[r2SCAN + Boltzmann transport with electron-phonon scattering] TaV2 Laves phase [Fd-3m] (remark: this method missed its lab check; the mean free path is too short for Boltzmann transport to be reliable): phonon-limited electrical resistivity at 295 K = 120 μΩ cm, phonon-limited electron mean free path at 295 K, calculated as ρλ divided by the phonon-limited resistivity = 0.781 nm